Simulation summary

Task: estimate the r2SCAN+D3(BJ) result for a neutral tungsten vacancy (next to 1 S and 5 Se) in W2Ta2S3Se5 (space group Pm) (supercell of 24 atoms).
Answer: average outward breathing displacement of the defect's nearest neighbours 0.040 Å and maximum host-atom displacement 0.465 Å

Task: estimate the DFT (r2SCAN) result for a neutral tantalum vacancy in AlTa4Ge (space group I422) (supercell of 24 atoms).
Answer: average outward breathing displacement of the defect's nearest neighbours -0.010 Å and maximum host-atom displacement 0.239 Å